First-principles data

Task: estimate the DFT-r2SCAN result for LaNiGe3 [No. 107].
Answer: heat of formation -0.64 eV atom⁻¹

Q: What does DFT-r2SCAN give for Ti3Rh4Sn4 [No. 166]?
A: The heat of formation is -0.68 eV atom⁻¹.

Q: What does DFT-PBE give for C14 ScFe2?
A: The heat of formation is -0.26 eV atom⁻¹.

Q: What does r2SCAN+rVV10 give for AuAsSe [No. 14]?
A: The heat of formation is -0.09 eV atom⁻¹.

Task: estimate the r2SCAN+rVV10 result for Rb3ZnCl5 [No. 225].
Answer: heat of formation -1.98 eV atom⁻¹

Q: What does DFT-HSE06 give for Li2AlCrO4 [No. 166]?
A: The heat of formation is -2.58 eV atom⁻¹.

Task: estimate the DFT-PBE result for KMo4O3N3 [No. 115].
Answer: heat of formation -1.04 eV atom⁻¹

Task: estimate the DFT-r2SCAN result for Cs2Pb2(CO3)2(O2) [No. 12].
Answer: heat of formation -1.44 eV atom⁻¹

Task: estimate the DFT-r2SCAN result for Mn3Sb2 [No. 72].
Answer: heat of formation -0.16 eV atom⁻¹

Q: What does DFT-r2SCAN give for NaLiThTeO6 [No. 4]?
A: The heat of formation is -2.35 eV atom⁻¹.

Q: What does r2SCAN+D4 give for PO2Cl3 [No. 4]?
A: The heat of formation is -1.07 eV atom⁻¹.

Q: What does DFT-r2SCAN give for black dioptase (CuSiO3) [R-3]?
A: The heat of formation is -2.07 eV atom⁻¹.

Q: What does r2SCAN+rVV10 give for CsMoI4 [No. 160]?
A: The heat of formation is -0.84 eV atom⁻¹.

Task: estimate the r2SCAN+rVV10 result for Hf3Ni4Sb4 [No. 38].
Answer: heat of formation -0.67 eV atom⁻¹

Q: What does DFT-r2SCAN give for VTeS [No. 12]?
A: The heat of formation is -0.79 eV atom⁻¹.

Q: What does r2SCAN+U give for ScWO4 [No. 4]?
A: The heat of formation is -2.88 eV atom⁻¹.